Within r2SCAN, La3PdAl3Si2 in P-62m, hexagonal is found to have an electronic DOS in a window of about ±0.2 eV centered on the Fermi energy of 0.495 states/eV per atom. CdAg in P4/nmm, tetragonal (lattice parameters set to AuAg values) was studied in PBEsol, where its electronic DOS in a window of about ±0.2 eV centered on the Fermi energy equals 0.260 states/eV per atom, its average vF equals 12.01 10⁵ m/s, its direction-averaged ωp equals 9.082 eV, its ωp (basal plane) equals 9.225 eV, its Drude ħω_p (c-axis component) equals 8.789 eV and its direction-averaged ρλ equals 8.631 10⁻¹⁶ Ω m².